| Compound | Symmetry | System | Method | Remark | Substitution energy E_sub [eV] |
|---|---|---|---|---|---|
| Mg2ZnO3 | P-3m1 | Cd substituting for Zn, 1 in 6 | vdW-DF-C09 | doubtful: it includes the strain energy of another functional's geometry | 1.1 |
| trigonal TaNbCN | P3m1 | phosphorus substitutional on carbon, 1-in-9 replacement | PBEsol | - | 2.2 |